## ZrSi2 on Si(110), with segregated Er
r2SCAN meta-GGA results
specific interface energy γi: 0.488 J/m^2

## YOF(0001) [R3̄m] grown on CaUO₄(011̄2) [R3̄m]
r²SCAN+rVV10 results
interfacial work of separation: 1.31 J/m^2
shortest interatomic distance across the interface: 2.29 Å
interfacial dipole: 0.377 eV

## Mo/Ga₂AsP(001) metal-semiconductor junction
r2SCAN meta-GGA results
specific interface energy γi: 1.10 J/m^2

## CdMg₂Se₃ (Cc), (0 1 0) surface
r2SCAN meta-GGA results
ionisation energy: 6.44 eV

## Mg₂Ge(111) [Fm3̄m] grown on MoTe₂(0001) [P6₃/mmc]
r²SCAN+rVV10 results
interfacial work of separation: 0.405 J/m^2
shortest interatomic distance across the interface: 3.07 Å
interfacial dipole: -0.647 eV

## hexagonal NiTe
r²SCAN+rVV10 results
calculated band gap: 0.00 eV

## SrSn(010) [Cmcm] grown on Bi₂Te₃(0001) [R3̄m]
r²SCAN+rVV10 results
shortest interatomic distance across the interface: 3.23 Å
interfacial dipole: -2.02 eV

## ML GaS/TaN(110)
r²SCAN+rVV10 results
remark: the sheet didn't stay whole
unrelaxed separation energy per unit area: 2.39 J/m^2
interface distance d: 2.28 Å
WF of the contact: 4.43 eV
vacuum level shift on adding the 2D layer: 0.249 eV

## BiBrTe on PtSe2
r²SCAN+rVV10 results
interlayer binding energy: 13.1 meV/Å²
interlayer separation: 3.55 Å
interfacial dipole: -0.116 eV

## Mg(0001) [P6₃/mmc] grown on SrIn₂P₂(0001) [P6₃/mmc]
r²SCAN+rVV10 results
shortest interatomic distance across the interface: 2.87 Å
interfacial dipole: -0.468 eV

## InSe(0001) [P6₃/mmc] grown on LaSF(001) [P4/nmm]
r²SCAN+rVV10 with HSE06 band edges results
valence band discontinuity ΔEv (positive if higher in InSe): 1.18 eV
conduction band discontinuity ΔEc (positive if higher in InSe): -0.0542 eV

## GaN(112̄0) [P6₃mc] grown on InGaN₂(010) [Pmc2₁] [wurtzite (10-10)]
r²SCAN+rVV10 results
interfacial work of separation: 1.98 J/m^2
shortest interatomic distance across the interface: 1.54 Å
interfacial dipole: -0.269 eV

## ScSb(100) [Fm3̄m] grown on FeCo(110) [Pm3̄m]
r²SCAN+rVV10 results
interfacial work of separation: 2.46 J/m^2
shortest interatomic distance across the interface: 2.50 Å
work function difference (ScSb minus FeCo): -0.750 eV

## WS₂(0001) [P6₃/mmc] grown on As₂Te₃(201) [C2/m]
r²SCAN+rVV10 with HSE06 band edges results
valence band discontinuity ΔEv (positive if higher in WS₂): -0.348 eV
conduction band discontinuity ΔEc (positive if higher in WS₂): 0.491 eV

## Im-3m Li(110) on P63/mmc Zn(0001)
r²SCAN+rVV10 results
interfacial work of separation: 1.36 J/m^2
shortest interatomic distance across the interface: 2.56 Å
work function difference (Li minus Zn): -0.930 eV

## MgI₂(0001) [P3̄m1] grown on KCuO₂(010) [Cmcm], fit 2
r²SCAN+rVV10 results
interfacial work of separation: 0.131 J/m^2
shortest interatomic distance across the interface: 3.44 Å
interfacial dipole: 0.224 eV